Simulation summary

When a sheet of In2Ga4Se3S3 is calculated with HSE06 (remark: doubtful), the ionization energy is 6.53 eV. When the (100) surface plane of monoclinic Ga2O3 (6.0 Å film) is calculated with revPBE+D3(BJ), the ionization energy is 7.03 eV. When the (100) surface plane of monoclinic ordered PbSe0.8Te0.2 (C2/m, monoclinic) (12.6 Å film) is calculated with PBEsol, the ionization energy is 4.62 eV. We ran PBEsol on the (100) surface plane of tetragonal MgCd4Se2Te3 (I-4m2, tetragonal) (6.7 Å film) and found that its ionization energy is 5.23 eV. When the (100) surface plane of t-HfO2 (8.9 Å film) is calculated with PBEsol, the ionization energy is 5.09 eV. When the (001) surface plane of cubic HfOS (P213, cubic) (11.3 Å film) is calculated with PW91, the ionization energy is 5.07 eV. When the (11-20) surface plane of rhombohedral ordered AlP0.5As0.5 (R3m, rhombohedral) (3.9 Å film) is calculated with revPBE, the ionization energy is 5.75 eV. We ran rSCAN on a sheet of 2H-WTe2 (P63/mmc, hexagonal) (1 layer) and found that its ionization energy is 4.86 eV. When the (100) surface plane of orthorhombic NaTaO3 (sodium tantalum oxide) (Cmcm, orthorhombic) (7.2 Å film) is calculated with PBE, the ionization energy is 7.42 eV. When the (11-20) surface of wurtzite GaSb (P63mc) (8.5 Å film) is calculated with PBE+D3, the ionization energy is 4.68 eV. In the lab, GaSb (F-43m) shows an ionisation energy of 4.8 eV (photoemission threshold). When the (100) surface plane of tetragonal Sr2TiSnO6 (strontium titanium tin oxide) (I4/m, tetragonal) (11.2 Å film) is calculated with PBE, the ionization energy is 6.20 eV. We ran LDA on a sheet of rhombohedral Bi2Te2Se (R-3m, rhombohedral) (1 layer) and found that its ionization energy is 5.59 eV. We ran HSE06@PBE on the (11-20) surface plane of CuPt-ordered GaP0.5As0.5 (8.0 Å film) and found that its ionization energy is 5.52 eV. We ran PBE+D3(BJ) on a sheet of TaNbWSe4S2 (Cm) (1 layer) (remark: doubtful) and found that its ionization energy is 5.53 eV. When the (111) surface plane of cubic K2S (potassium sulfide) (Fm-3m, cubic) (4.2 Å film) is calculated with LDA, the ionization energy is 3.39 eV. When a sheet of Bi3SbS3Te3 (Pm) (2 layers) is calculated with PBE+D3(BJ) (remark: doubtful), the ionization energy is 5.46 eV. We ran revTPSS on the (11-20) surface plane of trigonal Si3Ge2Sn (P3m1, trigonal) (8.1 Å film, hydrogen-capped) and found that its ionization energy is 4.65 eV. We ran r2SCAN+D3(BJ) on a sheet of monoclinic BiSb5Te9 (Cm, monoclinic) (2 layers) and found that its ionization energy is 4.93 eV. When a sheet of In2SeS (R3m) (1 layer) is calculated with optB88-vdW (remark: doubtful), the ionization energy is 6.62 eV. When a (0001) film of SiO2 (about 7 Å thick) is calculated with PBEsol, the ionization energy is 8.53 eV. When the (10-10) surface plane of hexagonal-diamond Ge (P63/mmc, hexagonal) (3.5 Å film, hydrogen-capped) is calculated with PBEsol, the ionization energy is 4.78 eV. We ran PBEsol+D3(BJ) on the (010) surface plane of orthorhombic NaLiH4N2 (Fdd2, orthorhombic) (6.3 Å film) and found that its ionization energy is 3.89 eV. We ran HSE06@PBE on the (11-20) surface of CdZnS2 (P3m1) (3.9 Å film) and found that its ionization energy is 7.02 eV. When the (110) surface plane of chalcopyrite AgGaS2 (8.2 Å film) is calculated with PBE0@PBE, the ionization energy is 7.21 eV.